crystal & case & functional & remark & result \\
\hline
reaction Rh(cod)(Cp)* → Rh(Cp)* + cod* on Rh(211) precovered with 7.9 O per nm² & 1.78 nm² cell, cod: 1,5-cyclooctadiene & RPBE//rev-vdW-DF2 & DFT didn't follow the whole path; the top lies below the separated reactants or products & transition-state level on the energy profile, with the gas-phase reactant as zero 1.54 eV \\
reaction NiCp(NO)* → Ni(NO)* + (Cp)* on Al/Ni-terminated NiAl(110) precovered with 22.4 Ni per nm² & 0.94 nm² cell & RPBE//rev-vdW-DF2 & the surface itself rearranges; the layer rearranges into a higher form than its reference, and a lower one may exist; only an estimate, as no saddle converged & transition-state level on the energy profile, with the gas-phase reactant as zero -2.06 eV \\
the reaction Si2Cl6* → SiCl2SiCl3* + Cl* on Si-terminated NbSi2(10-12) precovered with 3.3 N(CH3)2 per nm² & 1.53 nm² cell & RPBE//rev-vdW-DF2 & the layer rearranges into a higher form than its reference, and a lower one may exist; the search may have missed a lower arrangement of the layer; getting through the layer probably has a higher barrier & transition-state level on the energy profile, with the gas-phase reactant as zero 1.74 eV \\
CH$_3$CH$_2$OH* → CH$_3$CHOH* + H* on acac-precovered Mo(110) (2.3 acac/nm²) & 1.75 nm² cell, acac: acetylacetonate & RPBE//rev-vdW-DF2 & the layer has a lower arrangement that the search missed; any barrier to entering the layer is left out & transition-state level on the energy profile, with the gas-phase reactant as zero 1.48 eV \\
reaction Ru(cod)(CO)3* → Ru(cyclo[CCH2CH2CHCHCH2CH2CH])(CO)3* + H* on Ru(0001) precovered with 10.1 H per nm² & 1.59 nm² cell, cod: 1,5-cyclooctadiene & optB88-vdW//rev-vdW-DF2 & the same calculation in rev-vdW-DF2 missed its lab check on clean surfaces' barriers; the barrier may be far too high, as the path may not begin at the reactant's lowest pose; the search may have missed a lower arrangement of the layer; only an estimate, as no saddle converged & transition-state level on the energy profile, with the gas-phase reactant as zero -2.70 eV; E$_{TS}$(covered) − E$_{TS}$(clean), both relative to the gas phase 0.73 eV \\
C–SiI$_3$ bond scission in cyclo[C(CH$_3$)(SiI$_3$)CHCHCHCH]* giving (MeCp)* + SiI$_3$* on Si-terminated HfSi(210) (lattice axes b < c < a) & - & optB88-vdW//rev-vdW-DF2 & the same calculation in rev-vdW-DF2 missed its lab check; it probably has a faster way to split; further bonds break past the saddle & transition-state level on the energy profile, with the gas-phase reactant as zero -2.03 eV \\
the reaction Cu(hfac)(cod)* → Cu(hfac)* + cod* on Al-terminated θ-CuAl2(001) precovered with 1.6 hfac per nm² & 1.83 nm² cell, cod: 1,5-cyclooctadiene, hfac: hexafluoroacetylacetonate & rev-vdW-DF2 & this method missed its lab check on clean surfaces' barriers; the barrier may be far too high, as the path may not begin at the reactant's lowest pose; the surface itself rearranges; the layer rearranges into a higher form than its reference, and a lower one may exist; further bonds break past the saddle & transition-state level on the energy profile, with the gas-phase reactant as zero -1.16 eV \\
reaction TiCpCl3* → TiCpCl2* + Cl* on Si-terminated C54-TiSi2(111) precovered with 13.9 H per nm² & 1.36 nm² cell & RPBE//rev-vdW-DF2 & the surface itself rearranges; may include a further rebuilding of the surface & transition-state level on the energy profile, with the gas-phase reactant as zero 1.66 eV \\
the reaction Ni(CH2CHCH2)(Cp)* → Ni(Cp)* + CH2CHCH2* on Ni-terminated δ-Ni2Si(100) (axes b < a < c) precovered with 7.6 H per nm² & 1.05 nm² cell & optB88-vdW//rev-vdW-DF2 & the same calculation in rev-vdW-DF2 missed its lab check on clean surfaces' barriers; the layer rearranges into a higher form than its reference, and a lower one may exist; close to its periodic image, so may depend on the cell's size; a lower path may have been missed; only an estimate, as no saddle converged & transition-state level on the energy profile, with the gas-phase reactant as zero -1.44 eV \\
reaction SiH3N(CH3)2* → SiH2N(CH3)2* + H* on Si-terminated PtSi(011) (axes b < a < c) precovered with 3.8 CH2CHCH2 per nm² & 1.58 nm² cell & r2SCAN+rVV10//rev-vdW-DF2 & the same calculation in rev-vdW-DF2 missed its lab check on clean surfaces' barriers; any barrier to entering the layer is left out & transition-state level on the energy profile, with the gas-phase reactant as zero -0.18 eV \\
reaction AlH3(N(CH3)3)* → AlH3* + N(CH3)3* on Ir(111) precovered with 2.5 Me-amd per nm² & 1.61 nm² cell, Me-amd: N,N'-dimethylacetamidinate & rev-vdW-DF2 & this method missed its lab check on clean surfaces' barriers; the barrier may be too high, as the path starts above the reactants' lowest state & transition-state level on the energy profile, with the gas-phase reactant as zero -1.98 eV \\
SiH$_3$CH$_3$* → SiH$_2$CH$_3$* + H* over Si-terminated tetragonal MoSi$_2$(112) in the presence of 4.0 PF$_3$ per nm² & 1.24 nm² cell & RPBE//rev-vdW-DF2 & the layer has a lower arrangement that the search missed; the surface itself rearranges; counts from the reactant's rearranged layer; the top may be too high, as its layer is in a higher form than the reactant's; the search may have missed a lower arrangement of the layer; only an estimate, as no saddle converged & transition-state level on the energy profile, with the gas-phase reactant as zero 1.30 eV \\
the reaction SiCl3F* → SiCl2F* + Cl* on Co/Si-terminated CoSi2(110) & - & RPBE//rev-vdW-DF2 & - & transition-state level on the energy profile, with the gas-phase reactant as zero 0.99 eV \\
reaction NiCp(NO)* → Ni(cyclo[CCHCHCHCH])(NO)* + H* on Ni/Si-terminated NiSi(111) precovered with 4.3 I per nm² & 1.16 nm² cell & r2SCAN+rVV10//rev-vdW-DF2 & the same calculation in rev-vdW-DF2 missed its lab check on clean surfaces' barriers; the barrier may be too high, as the path starts above the reactants' lowest state; the layer rearranges into a higher form than its reference, and a lower one may exist & transition-state level on the energy profile, with the gas-phase reactant as zero -0.25 eV; E$_{TS}$(covered) − E$_{TS}$(clean), both relative to the gas phase 1.34 eV \\
reaction TiCpCl3* → TiCl3* + (Cp)* on Al-terminated Al3Ti(110) precovered with 2.9 CH3CH(CH2)CH3 per nm² & 1.4 nm² cell & rev-vdW-DF2 & this method missed its lab check on clean surfaces' barriers; the barrier may be too high, as the path starts above the reactants' lowest state; the layer rearranges into a higher form than its reference, and a lower one may exist; the search may have missed a lower arrangement of the layer & transition-state level on the energy profile, with the gas-phase reactant as zero 0.85 eV \\
reaction Ru(acac)2(CO)2* → Ru(acac)(CO)2* + acac* on Al-terminated RuAl(100) precovered with 11.2 H per nm² & 1.61 nm² cell, acac: acetylacetonate & optB88-vdW//rev-vdW-DF2 & the same calculation in rev-vdW-DF2 missed its lab check on clean surfaces' barriers; any barrier to entering the layer is left out; the saddle is mainly another motion than the bond's breaking & transition-state level on the energy profile, with the gas-phase reactant as zero -4.88 eV \\
the reaction AlCl3* → AlCl2* + Cl* on Al/Sc-terminated Al3Sc(111) precovered with 2.5 (MeCp) per nm² & 2.03 nm² cell & r2SCAN+rVV10//rev-vdW-DF2 & the same calculation in rev-vdW-DF2 missed its lab check on clean surfaces' barriers; the saddle has no imaginary mode on a rigid slab; the surface itself rearranges; the layer rearranges into a higher form than its reference, and a lower one may exist; may include a further rebuilding of the surface & transition-state level on the energy profile, with the gas-phase reactant as zero -1.44 eV \\
reaction AlH3(N(CH3)3)* → AlH2(N(CH3)3)* + H* on Al-terminated Al3Ta(110) precovered with 7.2 Cl per nm² & 1.4 nm² cell & rev-vdW-DF2 & this method missed its lab check on clean surfaces' barriers; the layer has a lower arrangement that the search missed; the surface itself rearranges; may include a further rebuilding of the surface & transition-state level on the energy profile, with the gas-phase reactant as zero -1.51 eV \\
the reaction Ti(CH3)Cl3* → Ti(CH2)Cl3* + H* on Al-terminated γ-TiAl(110) precovered with 17.5 Al per nm² & 1.37 nm² cell & r2SCAN+rVV10//rev-vdW-DF2 & the same calculation in rev-vdW-DF2 missed its lab check on clean surfaces' barriers; DFT didn't follow the whole path; the slab's lower magnetic state isn't used & transition-state level on the energy profile, with the gas-phase reactant as zero 0.02 eV; E$_{TS}$(covered) − E$_{TS}$(clean), both relative to the gas phase 1.05 eV \\
RhCl₃(ads) → RhCl₂(ads) + Cl(ads) on Si-terminated RhSi(011), MnP structure with axes b < a < c, at an Rh precoverage of 20.2 nm⁻² & 1.58 nm² surface supercell & optB88-vdW//rev-vdW-DF2 & the same calculation in rev-vdW-DF2 missed its lab check on clean surfaces' barriers; the saddle is mainly another motion than the bond's breaking & transition-state level on the energy profile, with the gas-phase reactant as zero -5.92 eV \\
the reaction SiH2Cl2* → SiHCl2* + H* on Si-terminated IrSi(011) (axes b < a < c) precovered with 5.1 F per nm² & 1.57 nm² cell & RPBE//rev-vdW-DF2 & any barrier to entering the layer is left out & transition-state level on the energy profile, with the gas-phase reactant as zero 0.47 eV \\
reaction Si$_3$H$_8$* → SiH$_3$SiH$_2$* + SiH$_3$* on Si-terminated TaSi$_2$(10$\bar{1}$2) precovered with 3.9 N(CH$_3$)$_2$ per nm² & 1.53 nm² cell & RPBE//rev-vdW-DF2 & the surface itself rearranges; the layer rearranges into a higher form than its reference, and a lower one may exist; only an estimate, as no saddle converged & transition-state level on the energy profile, with the gas-phase reactant as zero 2.64 eV \\